We ran optPBE-vdW on Ta3Nb3As3SbP2 (C2) and found that its mixing enthalpy with respect to Imm2 TaNbAsP and Imm2 TaNbAsSb is 41.89 meV per atom.